Within GGA-PBEsol, CuNi₂Ti (I4̄m2) (remark: doubtful) is found to have a Drude plasma energy (along c) of 3.394 eV.